Calculated properties

Compound, Symmetry, Method, Remark, Magnetization M [μB/atom]
CsV2HSe2, P4/mmm, r2SCAN+rVV10, -, 0.00
CoCuNaS₂, No. 156, DFT-r2SCAN, -, 0.00
HgLu₂Te₄, No. 10, r2SCAN+rVV10, -, 0.00
Pd3Sb, Cmcm, DFT-PBEsol, -, 0.00
Cd₂BaAs₂, No. 139, DFT-r2SCAN, -, 0.00
Tb₂Ba₃O₅Cl₂, No. 139, r2SCAN+rVV10, 4f moments left out, 0.00
Cu₃K₃As₂, No. 166, r2SCAN+rVV10, -, 0.00
Co2Be7Si2, P3m1, DFT-r2SCAN, -, 0.00
Na3Fe4O8, C2/m, DFT-r2SCAN, the magnetic order is undecided, 0.00
VKO₃, No. 15, DFT-r2SCAN, -, 0.00
Ga₄Na, No. 139, DFT-r2SCAN, -, 0.00
Co₄FeSc, No. 216, DFT-r2SCAN, -, 1.48
Co₃RbO₆, No. 12, r2SCAN+U, -, 0.00
CuLi₅S₃, No. 129, DFT-r2SCAN, -, 0.00
Fe₂Li₅Si₂O₉, No. 2, r2SCAN+U, -, 0.00
AuRbS, No. 15, r2SCAN+rVV10, -, 0.00
Be₂Ti₅B₄, No. 71, DFT-r2SCAN, -, 0.00
MnBe₂O₃, No. 36, r2SCAN+U+rVV10, -, 0.00
As₄S, No. 15, DFT-r2SCAN, -, 0.00
SnCuLaS₃, No. 11, DFT-r2SCAN, -, 0.00
PbBiFeSe4, Imm2, DFT-r2SCAN, -, 0.00
ZnLi₂SiO₄, No. 121, r2SCAN+U, -, 0.00
MgZn2BeTe4, I-42m, HSEsol, -, 0.00
hambergite (Be₂BO₄H), -, r2SCAN+rVV10, -, 0.00
NiKO₂, No. 10, r2SCAN+rVV10, -, 0.00
NiZrSi, No. 62, DFT-r2SCAN, -, 0.00
AuTlTe₂, No. 127, DFT-PBE, -, 0.00
Cu₃Cs₃Sb₂, No. 166, DFT-HSE06, -, 0.00
Fe₂CdLaO₆, No. 26, r2SCAN+U, the magnetic order is undecided, 0.00
Ca3CoNi8, R-3m, DFT-r2SCAN, -, 0.37
IrF9, P-3m1, DFT-PBE, -, 0.00
HgPd₂Gd, No. 225, DFT-PBE, -, 0.00